{"compound": "GeSSe", "space_group": "#156", "system": "two-dimensional structure, 1 layer", "method": "PBE+D3(BJ)", "remark": "doubtful", "ionization potential (IP) [eV]": 5.95}
{"compound": "ZnCdO2", "space_group": "P4/mmm", "method": "GGA-PBE", "K0 [GPa]": 141}
{"compound": "NbSSe", "space_group": "#156", "method": "PBE+D3(BJ)", "electronic density of states near the Fermi level (within about 0.2 eV) [states/eV per atom]": 0.566, "avg. Fermi velocity vF [10⁵ m/s]": 4.754}
{"compound": "MgSnN₂", "space_group": "#156", "system": "(112̄0) facet, 6.9 Å film", "method": "HSE03", "ionization potential (IP) [eV]": 5.76}
{"compound": "NbW", "space_group": "#65", "system": "(010) facet, 6.7 Å film", "method": "GGA-PBEsol", "electronic density of states near the Fermi level (within about 0.2 eV) [states/eV per atom]": 0.968}
{"compound": "Mo₂VS₄Se₂", "space_group": "#8", "system": "two-dimensional structure, 2 layers", "method": "r²SCAN", "electronic density of states near the Fermi level (within about 0.2 eV) [states/eV per atom]": 0.221, "spin polarisation near the Fermi level [%]": -38.37, "largest local spin magnetic moment μ_spin [μ_B]": 0.739}
{"compound": "NbSb₂", "space_group": "#12", "system": "(010) facet, 7.2 Å film", "method": "WC", "electronic density of states near the Fermi level (within about 0.2 eV) [states/eV per atom]": 0.623}
{"compound": "BaPbGe₂", "space_group": "#12", "method": "GGA-PBE", "heat of formation [eV/atom]": -0.28}